Computed values

DFT-PBEsol predicts that tetragonal BaZrO2Se [No. 123] has an elastic constant C33 of 175.1 GPa, an elastic constant C44 of 34.41 GPa, a Poisson's ratio (Voigt–Reuss–Hill average) of 0.258, a polycrystalline P-wave velocity of 5.715 km s⁻¹, a transverse wave speed cT in a polycrystalline solid of 3.263 km s⁻¹ and an elastic Debye temperature θD of 402.6 K.
DFT-PBEsol gives Ru (at 4 GPa) an elastic constant C33 of 754.5 GPa and an elastic constant C44 of 217.2 GPa. Experiment gives Ru (hexagonal, P63/mmc) at ambient pressure a C33 of 640.5 GPa (single crystal, 293 K, ultrasonic) and a C44 of 189.2 GPa (single crystal, 293 K, ultrasonic).
DFT (LDA) predicts that tetragonal lead tin oxide (PbSnO2) [No. 99] has an elastic constant C33 of 36.50 GPa, an elastic constant C44 of 25.56 GPa and a Poisson's ratio (Voigt–Reuss–Hill average) of 0.281.
DFT-PBE gives hexagonal zinc selenide (ZnSe) [No. 186] (on the lattice of ZnS) an elastic constant C33 of 171.9 GPa and an elastic constant C44 of 18.64 GPa.
DFT-PBE gives rhombohedral ordered Mg0.5Cd0.5Se [No. 160] an elastic constant C33 of 73.95 GPa, an elastic constant C44 of 13.45 GPa, a Poisson's ratio (Voigt–Reuss–Hill average) of 0.346, a polycrystalline P-wave velocity of 3.902 km s⁻¹, a transverse wave speed cT in a polycrystalline solid of 1.895 km s⁻¹ and an elastic Debye temperature θD of 207.9 K.
DFT (LDA) gives rhombohedral ordered In1.5Al0.5O3 [No. 146] an elastic constant C33 of 252.5 GPa, an elastic constant C44 of 77.49 GPa, a Poisson's ratio (Voigt–Reuss–Hill average) of 0.313, a polycrystalline P-wave velocity of 6.613 km s⁻¹, a transverse wave speed cT in a polycrystalline solid of 3.447 km s⁻¹ and an elastic Debye temperature θD of 512.2 K.